GAM predicts that PtHfSr<sub>2</sub>O<sub>6</sub> (C2/m, no. 12) (-1.5% (001) biaxial strain) has a direction-averaged optical dielectric constant of 5.506 and a polarization-averaged long-wavelength refractive index of 2.346.
r2SCAN meta-GGA predicts that PbTi2SnO6 (R3m) has a direction-averaged optical dielectric constant of 6.699 and a polarization-averaged long-wavelength refractive index of 2.588.
GGA-PBEsol gives AgSbO<sub>2</sub> (C2/c, no. 15) (remark: doubtful) a direction-averaged optical dielectric constant of 6.228 and a polarization-averaged long-wavelength refractive index of 2.495.
DFT-LDA gives CaMg5P4 (P-3m1) (+2.4% biaxial strain in the (0001) plane) a direction-averaged optical dielectric constant of 8.908, a polarization-averaged long-wavelength refractive index of 2.985 and a birefringence Δn (n<sub>e</sub> − n<sub>o</sub>) of 0.074.
r2SCAN meta-GGA predicts that In<sub>2</sub>YLaO<sub>6</sub> (Pmn2<sub>1</sub>, no. 31) has a direction-averaged optical dielectric constant of 4.357 and a polarization-averaged long-wavelength refractive index of 2.087.
GGA-PBEsol gives ZnCdMgO<sub>3</sub> (P2<sub>1</sub>/m, no. 11) (remark: doubtful) a direction-averaged optical dielectric constant of 5.057, an average κ<sub>L</sub> at 300 K of 3.152 W/m·K, a Tr(κ<sub>L</sub>)/3 at 300 K with zero isotopic mass variance of 3.171 W/m·K and a polarization-averaged long-wavelength refractive index of 2.249.
r2SCAN meta-GGA gives InB<sub>4</sub>PSb<sub>2</sub>As<sub>2</sub> (P1, no. 1) a direction-averaged optical dielectric constant of 12.66 and a polarization-averaged long-wavelength refractive index of 3.558.
GGA-PBEsol predicts that InZnF<sub>5</sub> (C2/c, no. 15) has a direction-averaged optical dielectric constant of 2.522 and a polarization-averaged long-wavelength refractive index of 1.588.
GGA-PBEsol gives SnInI<sub>2</sub>Br (Cm, no. 8) (remark: doubtful) a direction-averaged optical dielectric constant of 7.861 and a polarization-averaged long-wavelength refractive index of 2.804.
GGA-PBEsol gives Al<sub>2</sub>SiS (I-42d, no. 122) a direction-averaged optical dielectric constant of 10.29 and a polarization-averaged long-wavelength refractive index of 3.208.
r2SCAN meta-GGA gives PbSrO<sub>2</sub> (Pmmn, no. 59) a direction-averaged optical dielectric constant of 4.485 and a polarization-averaged long-wavelength refractive index of 2.118.
r2SCAN meta-GGA predicts that GaIn<sub>3</sub>S<sub>4</sub>Te<sub>2</sub> (P1, no. 1) has a direction-averaged optical dielectric constant of 6.128 and a polarization-averaged long-wavelength refractive index of 2.476.